First-principles data

Formula  Space group  Case  Theory  Remark  Pair binding energy (positive when binding is favorable) [eV]
Ru  P6$_{3}$/mmc  Ti on one Ru site paired with F displaced from the center of a second, vacant Ru site, 3.58 Å pair in a 96-site cell, parent sites 4.27 Å apart, 3 host atoms common to both first shells, F–Ru coordination number 3  RPBE on rescaled r2SCAN geometries  the same calculation in r2SCAN missed its lab check on indium's pairs in Cu and Ag; may include binding to the vacancy beside F; the interaction reaches far, so further shells and periodic images may matter  -0.160